tetragonal hafnium silicate (space group No. 141), substitutional P impurity at the Si site, total spin moment of 0 μB in the +1 charge state and 1 μB in the 0 charge state; HSE06 hybrid DFT (remark: one charge is never the lowest (negative U); the carrier changes its orbital on the way; from an extrapolated curve; such barriers missed their lab check, and real ones can be far lower); classical barrier for electron capture at charge state +1 (configuration-coordinate diagram): 0.52 eV; Marcus barrier for electron capture in charge state +1: 0.51 eV; non-radiative hole-capture barrier by Marcus theory, starting from charge state 0: 1.06 eV